Calculated properties

r²SCAN+SOC run on As2Au2BiPd2SbSr2 (Imma, No. 74) (remark: doubtful: it includes the strain energy of another functional's geometry) finished: energy of mixing from SrPdAuAsSb and SrPdAuAsBi in the P4/nmm structure = -5.559 meV/atom